Calculated properties

ordered Cs0.25Rb0.75F [#221]
functional: r²SCAN
ε∞ (isotropic average): 2.102
polarization-averaged long-wavelength refractive index: 1.450
ne − no: 0.000

CaCdSn2O6 [#146]
functional: GGA-PBE
ε∞ (isotropic average): 4.398
polarization-averaged long-wavelength refractive index: 2.097